With DFT-PBEsol, we obtain for Ca6 S6 Se2 Sn1 (Fm-3m, cubic) a formation energy per atom of -1.79 eV atom⁻¹.
With DFT-PBEsol, we obtain for intermetallic TaRuCu2 (I4/mmm, tetragonal) a Debye temperature derived from elastic moduli of 347.0 K.
With DFT-PBEsol, we obtain for the lanthanum scandium indium nitride LaScInN3 (P2/m, monoclinic) a theoretical direct band gap of 0.684 eV.
With DFT-PBEsol, we obtain for ordered Mg0.5Hg0.5SiAs2 (I-4, tetragonal) a theoretical band gap of 0.70 eV.
With r2SCAN+rVV10, we obtain for zinc-blende GaSb (F-43m) (+1.2% biaxial strain in the (111) plane) an energy relative to the unstrained structure of 3.033 meV/atom and an average of the two in-plane principal stresses (tension taken as positive) of 1.391 GPa.
With BLYP, we obtain for Pb6 Se5 Te1 (C2/m, monoclinic) a theoretical direct band gap of 0.787 eV.
Calculations on Cs2Pb2I2Cl3Br (Amm2) (+5.4% shear strain between [100] and [001]) with PET-OMat-S (machine-learned potential) yield a lowest q = 0 optical phonon frequency ν_opt (minus sign if imaginary) of 19.20 cm^-1.
Calculations on the ruthenium tungsten oxide RuW3O8 (Immm, orthorhombic) with DFT-HSE06 yield a theoretical band gap of 0.00 eV.
Calculations on Br5 Cs2 I1 Ti1 (I4mm, tetragonal) (+0.5% equibiaxial strain in (110)) with r2SCAN+rVV10 yield an average volume per atom of 35.0 Å³/atom.
Calculations on rhombohedral BaTiO3 (R3m) (at 16 GPa) with DFT (LDA) yield a theoretical band gap of 1.90 eV. In the lab, BaTiO3 (tetragonal, P4mm) at ambient pressure shows a band gap of 3.2 eV (approximate).
Calculations on the magnesium indium titanium oxide MgIn2TiO6 (R3, rhombohedral) with DFT-PBEsol yield an ε(0) of 18.4.
With DFT-r2SCAN, we obtain for ordered Cd0.8Zn0.2Se0.2Te0.8 (I-4m2, tetragonal) (-2.25% (001) biaxial strain, out-of-plane dimension fixed) an energy relative to the unstrained structure of 10.15 meV/atom and an average of the two in-plane principal stresses (tension taken as positive) of -2.341 GPa.
Calculations on O2 Te1 (C2, monoclinic) (at 3 GPa) with WC yield a theoretical band gap of 2.66 eV. Experiment gives O2 Te1 (amorphous) at ambient pressure an optical gap of 3.79 eV (bulk glass).
Calculations on intermetallic V3Ag4 (P6/mmm, hexagonal) with DFT-PBEsol yield a bulk modulus B of 148 GPa.
With HSE06+D3(BJ), we obtain for ordered Zr0.5Ti0.5S3 (Pm, monoclinic) ([010]–[001] shear strain: +3.6%) a theoretical direct band gap of 1.468 eV, an energy relative to the unstrained structure of 2.178 meV/atom and a τ_shear of 1.018 GPa.
Calculations on rock salt ZnO (Fm-3m, cubic) ([111] axis strained by -1.5%, remaining dimensions unchanged) with r2SCAN+D4 yield an energy relative to the unstrained structure of 2.229 meV/atom and a uniaxial stress (tension positive) of -4.977 GPa.
With DFT-r2SCAN, we obtain for intermetallic HfIr7 (Fm-3m, cubic) an average volume per atom of 14.7 Å³/atom.
With DFT-r2SCAN, we obtain for B1 Ca1 Mg2 N3 (P6_3/mmc, hexagonal) (-1.5% (0001) biaxial strain, out-of-plane dimension fixed) an energy relative to the unstrained structure of 4.222 meV/atom and an average of the two in-plane principal stresses (tension taken as positive) of -3.270 GPa.
Calculations on AgCuMnSiTe4 (I-4) with HSEsol yield an average volume per atom of 28.2 Å³/atom.
With PET-MAD-S 1.6 (machine-learned potential), we obtain for Ag3 Ga1 In2 Pd3 Pt3 (Cmm2, orthorhombic) an average volume per atom of 16.4 Å³/atom.
With rVV10, we obtain for CsTaOBrF3 (P1) (remark: doubtful) a reciprocal of the direction-averaged inverse hole effective mass of 6.415 mₑ.
Calculations on LaAuSn (P63/mmc) with DFT (LDA) yield an average volume per atom of 25.1 Å³/atom.
With DFT-PBEsol, we obtain for L-Mg2NF (-2% equibiaxial strain in (110)) a lowest q = 0 optical phonon frequency ν_opt (minus sign if imaginary) of 115.2 cm^-1, a lattice thermal conductivity (κxx + κyy + κzz)/3 at 300 K of 15.89 W/(m K), an in-plane (⊥ c) lattice thermal conductivity at 300 K of 18.18 W/(m K), a c-axis component of the lattice thermal conductivity tensor at 300 K of 11.33 W/(m K) and an orientation-averaged phonon thermal conductivity at 300 K for isotopically pure material of 16.23 W/(m K).
Calculations on CdHg2Se3 (Cmc21) with DFT-PBEsol yield a Debye temperature derived from elastic moduli of 152.7 K.